Calculated properties

| crystal | symmetry | method | result |
|---|---|---|---|
| Ti₂S₃ (dititanium trisulfide) | P2₁/m | r2SCAN meta-GGA | second-order elastic constant C46 14.8 GPa |
| LaSe₄Y₂ | Cmcm | r²SCAN+rVV10 | volume-normalized absorption cross section of a small nanosphere in water (400–700 nm) 2.6 μm²/μm³; volume-normalized absorption cross section of a small nanosphere in water (700–1350 nm) 13 μm²/μm³ |
| Na2Y3AgSe6 | C2/m | r²SCAN+rVV10 | volume per atom 24.6 Å3/atom |
| Ag₃Cl₆I₂Ir | C2/m | r²SCAN+rVV10 | volume per atom 24.7 Å3/atom |
| Fe₁₂P₇Sm₂ | P-6 | r2SCAN meta-GGA | Sm 5d PDOS per atom integrated over occupied states 2.6; band center ε_5d − EF of occupied Sm states -3.43 eV; Fe 3d PDOS per atom integrated over occupied states 6.8; band center ε_3d − EF of occupied Fe states -2.75 eV; P 3p PDOS per atom integrated over occupied states 3.8; band center ε_3p − EF of occupied P states -5.19 eV |
| Fe₄LaSn₆ | I-42m | r2SCAN meta-GGA | spontaneous magnetization 0.49 T; spin polarization P at the Fermi energy 2 % |
| AuGaPd₂Sc₄ | R-3m | r2SCAN meta-GGA | second-order elastic constant C11 167 GPa; second-order elastic constant C12 88.8 GPa; second-order elastic constant C13 77.3 GPa; second-order elastic constant C33 167 GPa; second-order elastic constant C44 36.8 GPa; second-order elastic constant C14 -11.5 GPa |
| AsK₃Mg₂O₆ | C2/m | r2SCAN meta-GGA | volume per atom 12.2 Å3/atom |
| F₇FeMgNa₂ | Imma | r²SCAN+U shifted to the HSE06 gap | zero-frequency electronic refractive index 1.42; electronic dielectric constant 2.00; refractive index at 589 nm 1.43; long-wavelength Δn 0.011; birefringence (λ = 589 nm) 0.011; νd 56 |
| AuIrLa₃ | Cmcm | r2SCAN meta-GGA | La 5d PDOS per atom integrated over occupied states 2.1; band center ε_5d − EF of occupied La states -2.18 eV; La 4f PDOS per atom integrated over occupied states 0.2; band center ε_4f − EF of occupied La states -2.22 eV; Ir 5d PDOS per atom integrated over occupied states 7.9; band center ε_5d − EF of occupied Ir states -2.99 eV |
| AuKNaSb | Amm2 | r²SCAN+rVV10 shifted to the HSE06 gap | computed absorption onset relative to the band gap 0.48 eV; direct optical absorption onset E_onset at 10 μm⁻¹ 1.76 eV; coefficient of direct absorption for 589 nm light 30 per μm; ideal PCE at 0.5 μm absorber thickness (direct transitions only) 20.1 % |
| As₂LaNiRh | P4/nmm | r2SCAN meta-GGA | magnetic moment per atom 0.00 μB/atom |
| F₆FeFr₂Tl | Fm-3m | r²SCAN+U shifted to the HSE06 gap | zero-frequency electronic refractive index 1.68; electronic dielectric constant 2.83; refractive index at 589 nm 1.71; νd 37; direct optical absorption onset E_onset at 1 μm⁻¹ 4.98 eV; computed absorption onset relative to the band gap 0.89 eV |
| Ba₃H₆In₂O₁₈P₆ | R-3 | HSE06 hybrid DFT | computed band gap 6.94 eV |
| Rh5Pt4Zn | Pmmm | r2SCAN meta-GGA | rhodium 4d density of states at the Fermi energy per eV per rhodium atom 1.78; platinum 5d density of states at the Fermi energy per eV per platinum atom 1.31; zinc 3d density of states at the Fermi energy per eV per zinc atom 0.032 |
| O₆RuTe₂ | P2₁/c | r2SCAN meta-GGA | first-order pressure coefficient of the electronic gap 34.2 meV/GPa; computed dE_g/d ln V -0.97 eV; computed rate of change of the minimum vertical gap with the natural logarithm of volume -0.97 eV; logarithmic volume derivative of the magnetic moment 0.01; bulk modulus 28.4 GPa |